Simulation summary

formula  symmetry  functional  net spin moment [μB/atom]
CuFe₃S₅  P2₁  r²SCAN  0.00